DFT results

scalar-relativistic r²SCAN predicts that the O–Ga pair (neutral atoms, isolated) (lowest-energy state found, μ > 0 for Ga(δ+) polarity) has an electric dipole moment at an internuclear distance of 1.5 Å of 3.18 D.
scalar-relativistic r²SCAN predicts that the Sb–Ir pair (neutral atoms, isolated) (lowest-energy state found, μ > 0 for Ir(δ+) polarity) has an electric dipole moment at an internuclear distance of 0.9 Å of -2.36 D, an electric dipole moment at an internuclear distance of 1 Å of -1.66 D, an electric dipole moment at an internuclear distance of 1.1 Å of -1.14 D, an electric dipole moment at an internuclear distance of 1.2 Å of -0.72 D, an electric dipole moment at an internuclear distance of 1.3 Å of -1.71 D and an electric dipole moment at an internuclear distance of 1.4 Å of -1.22 D.
PBE0-D3(BJ) predicts that gaseous [ZrEt4]2 has a molecular dipole moment of 1.67 D, an energy of the highest-lying occupied molecular orbital of -6.15 eV, a theoretical E_gap (HOMO-LUMO) of 5.04 eV, a zero-point vibrational energy of 1342.3 kJ mol⁻¹, a standard molar entropy at 298 K of 829 J/(mol K) and a harmonic wavenumber of the strongest infrared band of 3017 cm⁻¹.
ωB97M-V without VV10//ωB97X-D3(BJ) predicts that gaseous LaOCl (name: chlorooxolanthanum) has an electric dipole moment of 8.08 D.
scalar-relativistic r²SCAN gives the F–Ca pair (neutral atoms, isolated) (lowest-energy state found, μ > 0 for Ca(δ+) polarity) an electric dipole moment at an internuclear distance of 0.125 Å of 5.15 D, an electric dipole moment at an internuclear distance of 0.15 Å of 4.91 D, an electric dipole moment at an internuclear distance of 0.2 Å of 4.55 D, an electric dipole moment at an internuclear distance of 0.25 Å of 3.92 D, an electric dipole moment at an internuclear distance of 0.3 Å of 2.28 D and an electric dipole moment at an internuclear distance of 0.35 Å of 0.09 D.
scalar-relativistic r²SCAN gives the H–Ag pair (neutral atoms, isolated) (lowest-energy state found, μ > 0 for Ag(δ+) polarity) an electric dipole moment at an internuclear distance of 1.2 Å of 2.13 D and an electric dipole moment at an internuclear distance of 1.3 Å of 2.30 D.
ωB97M-V without VV10//ωB97X-D3(BJ) gives gaseous RhCl2 (name: rhodium dichloride) an electric dipole moment of 0.00 D.
scalar-relativistic r²SCAN gives the Ni–La pair (neutral atoms, isolated) (lowest-energy state found, μ > 0 for La(δ+) polarity) an electric dipole moment at an internuclear distance of 0.7 Å of 1.58 D, an electric dipole moment at an internuclear distance of 0.8 Å of 1.29 D, an electric dipole moment at an internuclear distance of 0.9 Å of 2.67 D, an electric dipole moment at an internuclear distance of 1 Å of 3.72 D, an electric dipole moment at an internuclear distance of 1.1 Å of 4.65 D and an electric dipole moment at an internuclear distance of 1.2 Å of 5.21 D.
rev-vdW-DF2 gives gaseous Rh2(C14H18)(CO)4 (C14H18 has SMILES CC1=C(C)C2=C(C)C(C)=C(C)C2=C1C) (from the crystal with space group P21/c, 4 formula units per primitive cell) an electric dipole moment of 7.27 D, a mean r(Rh–C) of 2.200 Å and a mean bridged Rh-Rh distance of 2.943 Å.
PBE0-D3(BJ) gives gaseous CoCp(C2H4)(CO) a molecular dipole moment of 1.68 D, an energy of the highest-lying occupied molecular orbital of -5.96 eV, a theoretical E_gap (HOMO-LUMO) of 5.29 eV, a zero-point vibrational energy of 389.5 kJ mol⁻¹, a standard molar entropy at 298 K of 398 J/(mol K) and a harmonic wavenumber of the strongest infrared band of 2097 cm⁻¹.
ωB97M-V without VV10//ωB97X-D3(BJ) predicts that gaseous BH(NH3) (name: amminehydridoboron) (remark: a ground state's spin is unsure) has an electric dipole moment of 6.26 D.
ωB97M-V without VV10//ωB97X-D3(BJ) predicts that gaseous Se(SiH3)2 (name: bis(silyl)selenium) has an electric dipole moment of 0.75 D.
PBE0-D3(BJ) predicts that gaseous Mn(C5Me5)2 has a molecular dipole moment of 0.00 D, an energy of the highest-lying occupied molecular orbital of -4.80 eV, a theoretical E_gap (HOMO-LUMO) of 4.04 eV, a zero-point vibrational energy of 1169.5 kJ mol⁻¹, a standard molar entropy at 298 K of 688 J/(mol K) and a harmonic wavenumber of the strongest infrared band of 3035 cm⁻¹.
PBE0-D3(BJ) gives gaseous IrBr4 (remark: a ground state's spin is unsure) a molecular dipole moment of 0.00 D, an energy of the highest-lying occupied molecular orbital of -7.43 eV, a theoretical E_gap (HOMO-LUMO) of 2.71 eV, a zero-point vibrational energy of 7.9 kJ mol⁻¹, a standard molar entropy at 298 K of 427 J/(mol K) and a harmonic wavenumber of the strongest infrared band of 263 cm⁻¹.
scalar-relativistic r²SCAN predicts that the Cu–Cs pair (neutral atoms, isolated) (lowest-energy state found, μ > 0 for Cs(δ+) polarity) has an electric dipole moment at an internuclear distance of 1.4 Å of 6.08 D, an electric dipole moment at an internuclear distance of 1.5 Å of 6.28 D, an electric dipole moment at an internuclear distance of 1.6 Å of 6.41 D, an electric dipole moment at an internuclear distance of 1.8 Å of 6.55 D, an electric dipole moment at an internuclear distance of 2 Å of 6.66 D and an electric dipole moment at an internuclear distance of 2.2 Å of 6.85 D.
ωB97M-V without VV10//ωB97X-D3(BJ) predicts that gaseous Ru(CO)4(SMe2) (name: tetracarbonyl(dimethyl sulfide)ruthenium) has an electric dipole moment of 4.69 D.
scalar-relativistic r²SCAN predicts that an isolated pair of neutral Ne and Cr atoms (lowest electronic state found, positive if the Cr end is positive) has an electric dipole moment at an internuclear distance of 0.125 Å of -2.09 D, an electric dipole moment at an internuclear distance of 0.15 Å of -0.95 D, an electric dipole moment at an internuclear distance of 0.2 Å of -1.65 D, an electric dipole moment at an internuclear distance of 0.25 Å of 3.73 D, an electric dipole moment at an internuclear distance of 0.3 Å of 3.85 D and an electric dipole moment at an internuclear distance of 0.35 Å of 3.32 D.
ωB97M-V without VV10//ωB97X-D3(BJ) predicts that gaseous MoCl(CO)2 (name: dicarbonylchloromolybdenum) (remark: a ground state's spin is unsure) has an electric dipole moment of 1.80 D.
PBE0-D3(BJ) predicts that gaseous Ta(OH)2 (remark: a ground state's spin is unsure) has a molecular dipole moment of 1.31 D, an energy of the highest-lying occupied molecular orbital of -5.10 eV, a theoretical E_gap (HOMO-LUMO) of 3.32 eV, a zero-point vibrational energy of 67.2 kJ mol⁻¹, a standard molar entropy at 298 K of 300 J/(mol K) and a harmonic wavenumber of the strongest infrared band of 4015 cm⁻¹.
scalar-relativistic r²SCAN predicts that an isolated pair of neutral B and Xe atoms (lowest electronic state found, positive if the Xe end is positive) has an electric dipole moment at an internuclear distance of 1 Å of 0.51 D, an electric dipole moment at an internuclear distance of 1.1 Å of 0.80 D, an electric dipole moment at an internuclear distance of 1.2 Å of 1.22 D, an electric dipole moment at an internuclear distance of 1.3 Å of 1.68 D, an electric dipole moment at an internuclear distance of 1.4 Å of 2.10 D and an electric dipole moment at an internuclear distance of 1.5 Å of 2.46 D.
ωB97M-V without VV10//ωB97X-D3(BJ) gives gaseous MoF2Cl4 (name: tetrachlorodifluoromolybdenum) an electric dipole moment of 0.01 D.
PBE0-D3(BJ) predicts that gaseous YCp3(NHMe2) has a molecular dipole moment of 3.98 D, an energy of the highest-lying occupied molecular orbital of -5.34 eV, a theoretical E_gap (HOMO-LUMO) of 4.87 eV, a zero-point vibrational energy of 913.3 kJ mol⁻¹, a standard molar entropy at 298 K of 589 J/(mol K) and a harmonic wavenumber of the strongest infrared band of 796 cm⁻¹.
ωB97M-V without VV10//ωB97X-D3(BJ) gives gaseous GaMe(OtBu) (name: (tert-butoxo)(methyl)gallium) an electric dipole moment of 0.82 D.
PBE0-D3(BJ) gives gaseous RhCp(CO)(OH2) a molecular dipole moment of 2.99 D, an energy of the highest-lying occupied molecular orbital of -4.88 eV, a theoretical E_gap (HOMO-LUMO) of 3.50 eV, a zero-point vibrational energy of 308.2 kJ mol⁻¹, a standard molar entropy at 298 K of 417 J/(mol K) and a harmonic wavenumber of the strongest infrared band of 2041 cm⁻¹.
PBE0-D3(BJ) predicts that gaseous [Ti(OMe)4]2 has a molecular dipole moment of 0.04 D, an energy of the highest-lying occupied molecular orbital of -7.52 eV, a theoretical E_gap (HOMO-LUMO) of 6.49 eV, a zero-point vibrational energy of 884.4 kJ mol⁻¹, a standard molar entropy at 298 K of 802 J/(mol K) and a harmonic wavenumber of the strongest infrared band of 1150 cm⁻¹.
ωB97M-V without VV10//ωB97X-D3(BJ) gives gaseous MoCl5(AsH3) (name: (arsine)pentachloromolybdenum) an electric dipole moment of 2.91 D.
scalar-relativistic r²SCAN gives an isolated pair of neutral Li and Xe atoms (lowest electronic state found, positive if the Xe end is positive) an electric dipole moment at an internuclear distance of 0.1 Å of -0.54 D, an electric dipole moment at an internuclear distance of 0.125 Å of 1.41 D, an electric dipole moment at an internuclear distance of 0.15 Å of 2.14 D, an electric dipole moment at an internuclear distance of 0.2 Å of 1.84 D, an electric dipole moment at an internuclear distance of 0.25 Å of 1.77 D and an electric dipole moment at an internuclear distance of 0.3 Å of 2.15 D.
scalar-relativistic r²SCAN gives the Kr–Hg pair (neutral atoms, isolated) (lowest-energy state found, μ > 0 for Hg(δ+) polarity) an electric dipole moment at an internuclear distance of 2.4 Å of -2.27 D, an electric dipole moment at an internuclear distance of 2.6 Å of -1.69 D, an electric dipole moment at an internuclear distance of 2.8 Å of -1.21 D, an electric dipole moment at an internuclear distance of 3 Å of -0.84 D, an electric dipole moment at an internuclear distance of 3.25 Å of -0.52 D and an electric dipole moment at an internuclear distance of 3.5 Å of -0.30 D.
PBE0-D3(BJ) predicts that gaseous Hf(allyl)(NMe2)3 has a molecular dipole moment of 0.37 D, an energy of the highest-lying occupied molecular orbital of -5.53 eV, a theoretical E_gap (HOMO-LUMO) of 4.98 eV, a zero-point vibrational energy of 821.9 kJ mol⁻¹, a standard molar entropy at 298 K of 609 J/(mol K) and a harmonic wavenumber of the strongest infrared band of 2958 cm⁻¹.
PBE0-D3(BJ) gives gaseous SbCl3(py) (py: pyridine) a molecular dipole moment of 7.97 D, an energy of the highest-lying occupied molecular orbital of -7.61 eV, a theoretical E_gap (HOMO-LUMO) of 5.76 eV, a zero-point vibrational energy of 246.8 kJ mol⁻¹, a standard molar entropy at 298 K of 469 J/(mol K) and a harmonic wavenumber of the strongest infrared band of 324 cm⁻¹.
scalar-relativistic r²SCAN predicts that the S–Ge pair (neutral atoms, isolated) (lowest-energy state found, μ > 0 for Ge(δ+) polarity) has an electric dipole moment at an internuclear distance of 1.8 Å of 1.04 D.
PBE0-D3(BJ) gives gaseous AlH3(NCMe) (NCMe: acetonitrile) a molecular dipole moment of 8.35 D, an energy of the highest-lying occupied molecular orbital of -7.16 eV, a theoretical E_gap (HOMO-LUMO) of 6.31 eV, a zero-point vibrational energy of 175.8 kJ mol⁻¹, a standard molar entropy at 298 K of 326 J/(mol K) and a harmonic wavenumber of the strongest infrared band of 1848 cm⁻¹.